DFT results

When monoclinic Ca2NiVO6 [P21/m] is calculated with r2SCAN+U, the single-crystal elastic constant C11 is 270 GPa, the single-crystal elastic constant C12 is 126 GPa, the single-crystal elastic constant C13 is 112 GPa, the single-crystal elastic constant C22 is 294 GPa, the single-crystal elastic constant C23 is 120 GPa and the single-crystal elastic constant C33 is 244 GPa.
We ran r2SCAN+U on monoclinic KCe(SO4)2·H2O [P21/c] and found that its single-crystal elastic constant C44 is 15.8 GPa, its single-crystal elastic constant C55 is 24.4 GPa, its single-crystal elastic constant C66 is 19.3 GPa, its single-crystal elastic constant C15 is 6.3 GPa, its single-crystal elastic constant C25 is 10.2 GPa and its single-crystal elastic constant C35 is 6.7 GPa.
We ran r2SCAN+rVV10 on triclinic C12H12N10NiO4S2 [P-1] and found that its single-crystal elastic constant C44 is 12.1 GPa, its single-crystal elastic constant C55 is 8.5 GPa, its single-crystal elastic constant C66 is 9.7 GPa, its single-crystal elastic constant C14 is 5.7 GPa, its single-crystal elastic constant C15 is -0.7 GPa and its single-crystal elastic constant C16 is 1.5 GPa.
When Ta4Au2CN [P-3m1] is calculated with r2SCAN meta-GGA, the single-crystal elastic constant C11 is 354 GPa, the single-crystal elastic constant C12 is 156 GPa, the single-crystal elastic constant C13 is 183 GPa, the single-crystal elastic constant C33 is 379 GPa, the single-crystal elastic constant C44 is 93.7 GPa and the single-crystal elastic constant C14 is -2.4 GPa.
When orthorhombic DySBr [Pmmn] is calculated with r2SCAN+rVV10, the single-crystal elastic constant C11 is 80.6 GPa, the single-crystal elastic constant C12 is 23.8 GPa, the single-crystal elastic constant C13 is 12.2 GPa, the single-crystal elastic constant C22 is 121 GPa, the single-crystal elastic constant C23 is 13.9 GPa and the single-crystal elastic constant C33 is 18.3 GPa.
We ran r2SCAN meta-GGA on rhombohedral InNbF6 [R-3] and found that its single-crystal elastic constant C15 is -2.8 GPa.
We ran r2SCAN+rVV10 on orthorhombic Ba2MgScSe5 [Cmc21] and found that its single-crystal elastic constant C44 is 10.3 GPa, its single-crystal elastic constant C55 is 22.4 GPa and its single-crystal elastic constant C66 is 18.6 GPa.
We ran r2SCAN+U on BiCrTaO6 [Cmm2] and found that its single-crystal elastic constant C44 is 60.8 GPa, its single-crystal elastic constant C55 is 99.7 GPa and its single-crystal elastic constant C66 is 35.1 GPa.